Computed values

Formula & Space group & System & Method & Remark & Result \\
\hline
amorphous InGaZnO4 & - & Zn atom (neighbours O at 1.94, 1.95, 1.95 and 2.26 Å; nearest metal Zn at 3.15 Å; 2.22 Å from the defect) at an O vacancy (charge +2; the missing O was bonded to 2 Ga and 1 Zn; nearest metals Ga at 2.1 Å, Zn at 2.2 Å, Ga at 2.6 Å, Zn at 3.0 Å and In at 3.2 Å) & r2SCAN ΔSCF & not checked against measurements; a learned potential made the glass; without the cell's charged background, about 0.2 eV higher per unit of positive charge & Zn 2p core-level shift (CLS) from the mean Zn binding energy in the pristine film 0.01 eV \\
amorphous multicomponent oxide with In, Ga and Zn cations in a mole ratio of 1:1:4 & - & Zn atom (neighbours O at 1.94, 1.96 and 2.09 Å; H at 1.75 Å; nearest metal In at 3.02 Å; 1.75 Å from the defect) at an O vacancy holding one H (charge +1; as H on metal; the missing O was bonded to 1 In and 2 Zn; nearest metals Zn at 1.8 Å, In at 2.0 Å, Zn at 3.0 Å, Zn at 3.1 Å and Ga at 3.1 Å) & LAK ΔSCF on r2SCAN geometries & not checked against measurements; a learned potential made the glass; without the cell's charged background, about 0.2 eV higher per unit of positive charge & Zn 2p core-level shift (CLS) from the mean Zn binding energy in the pristine film 0.32 eV \\
diamond cubic Si & Fd-3m & N on Si's site next to Zn on Si's site, charge -1, atom: Zn with 3 Si at 2.34 Å and 1 N at 2.90 Å, part of the defect & PBEsol ΔSCF on r2SCAN geometries & such values missed their lab check, which had only other elements; one k-point can split like atoms by about 0.3 eV & Zn 2p core-level binding energy shift relative to substitutional Zn on the Si site in charge state -2 0.76 eV \\
amorphous multicomponent oxide with In, Ga and Zn cations in a mole ratio of 2:1:1 & - & Zn atom (neighbours O at 1.89, 1.91 and 2.06 Å; H at 1.66 Å; nearest metal In at 2.88 Å; 1.66 Å from the defect) at an O vacancy holding one H (charge -1; as H on metal; the missing O was bonded to 3 In and 1 Zn; nearest metals Ga at 1.6 Å, In at 1.7 Å, In at 2.4 Å, Zn at 3.0 Å and In at 3.6 Å) & LAK ΔSCF on r2SCAN geometries & not checked against measurements; a learned potential made the glass; metals trap two of the electrons, and in HSE06 such forms are almost never as stable as charge +1; without the cell's charged background, about 0.2 eV higher per unit of positive charge & Zn 2p core-level shift (CLS) from the mean Zn binding energy in the pristine film 0.00 eV \\
amorphous In-Zn-O with In:Zn = 1:3 & - & Zn atom (neighbours O at 1.86, 1.92 and 2.01 Å; nearest metal Zn at 2.91 Å; 2.82 Å from the defect) at interstitial H (charge +1; as a hydroxyl; nearest metals Zn at 2.3 Å, In at 2.7 Å, Zn at 2.7 Å, Zn at 2.8 Å and In at 2.8 Å) & LAK ΔSCF on r2SCAN geometries & not checked against measurements; a learned potential made the glass; without the cell's charged background, about 0.2 eV higher per unit of positive charge & Zn 2p core-level shift (CLS) from the mean Zn binding energy in the pristine film 0.09 eV \\
amorphous multicomponent oxide with In, Ga and Zn cations in a mole ratio of 1:3:6 & - & Zn atom (neighbours O at 1.97, 2.08 and 2.09 Å; H at 1.56 Å; nearest metal Ga at 2.97 Å; 1.56 Å from the defect) at interstitial H (charge -1; as H on metal; nearest metals Zn at 1.6 Å, Ga at 2.4 Å, Zn at 2.8 Å, Zn at 2.9 Å and Zn at 3.0 Å) & LAK ΔSCF on r2SCAN geometries & not checked against measurements; a learned potential made the glass; usually not the lowest form at this charge; without the cell's charged background, about 0.2 eV higher per unit of positive charge & Zn 2p core-level shift (CLS) from the mean Zn binding energy in the pristine film 0.00 eV \\
amorphous multicomponent oxide with In, Ga and Zn cations in a mole ratio of 2:1:2 & - & Zn atom (neighbours O at 1.91, 2.04 and 2.04 Å; H at 1.71 Å; nearest metal Zn at 2.78 Å; 1.71 Å from the defect) at an O vacancy holding two H (charge +2; as one H on metal and a hydroxyl; the missing O was bonded to 1 In, 1 Ga and 2 Zn; nearest metals Zn at 1.8 Å, Zn at 2.0 Å, Ga at 2.2 Å, In at 2.9 Å and Zn at 3.3 Å) & LAK ΔSCF on r2SCAN geometries & not checked against measurements; a learned potential made the glass; without the cell's charged background, about 0.2 eV higher per unit of positive charge & Zn 2p core-level shift (CLS) from the mean Zn binding energy in the pristine film 0.50 eV \\
amorphous Ga-Zn-O with Ga:Zn = 1:1 & - & Zn atom (with a share of the trapped electrons; neighbours O at 1.87, 1.91 and 2.28 Å; nearest metal Ga at 2.51 Å; 1.9 Å from the defect) at an O vacancy holding one H (charge -1; as H on metal; the missing O was bonded to 2 Ga and 2 Zn; nearest metals Ga at 1.5 Å, Ga at 1.6 Å, Zn at 1.9 Å, Zn at 2.4 Å and Zn at 2.9 Å) & LAK ΔSCF on r2SCAN geometries & not checked against measurements; a learned potential made the glass; metals trap two of the electrons, and in HSE06 such forms are almost never as stable as charge +1; without the cell's charged background, about 0.2 eV higher per unit of positive charge & Zn 2p core-level shift (CLS) from the mean Zn binding energy in the pristine film -0.24 eV \\
zinc(II) oxide (ZnO) & - & Vac_Zn-H_i pair, charge -1, atom: Zn with 4 O at 1.90 to 2.04 Å, 3.1 Å from the defect & r2SCAN ΔSCF & such values missed their lab check, which had only other elements & Zn 2p core-electron binding energy shift (ΔCEBE) relative to the pristine lattice -0.66 eV; Zn 2p initial-state CLS vs. defect-free bulk -0.65 eV; final-state contribution to the Zn 2p core-level shift relative to the perfect crystal -0.01 eV \\
amorphous In-Ga-Zn oxide (In:Ga:Zn = 3:1:2) & - & Zn atom (neighbours O at 1.90, 1.91 and 2.04 Å; H at 1.68 Å; nearest metal Zn at 2.92 Å; 1.68 Å from the defect) at an O vacancy holding one H (charge -1; as H on metal; the missing O was bonded to 3 In and 1 Zn; nearest metals Zn at 1.7 Å, In at 2.1 Å, In at 2.4 Å, In at 2.5 Å and In at 3.5 Å) & r2SCAN ΔSCF & not checked against measurements; a learned potential made the glass; it may ionize in a larger cell; metals trap two of the electrons, and in HSE06 such forms are almost never as stable as charge +1; without the cell's charged background, about 0.2 eV higher per unit of positive charge & Zn 2p core-level shift (CLS) from the mean Zn binding energy in the pristine film 0.21 eV \\
amorphous In-Ga-Zn oxide (In:Ga:Zn = 1:3:2) & - & Zn atom (with a share of the trapped electrons; neighbours O at 1.98, 2.04 and 2.19 Å; nearest metal Ga at 2.37 Å; 2.45 Å from the defect) at interstitial H (charge -1; as a hydroxyl; nearest metals Ga at 2.3 Å, Zn at 2.5 Å, Ga at 2.8 Å, Zn at 2.8 Å and Ga at 2.9 Å) & HSE06 ΔSCF on r2SCAN geometries & not checked against measurements; a learned potential made the glass; metals trap two of the electrons, and in HSE06 such forms are almost never as stable as charge +1; without the cell's charged background, about 0.2 eV higher per unit of positive charge & Zn 2p core-level shift (CLS) from the mean Zn binding energy in the pristine film 0.00 eV \\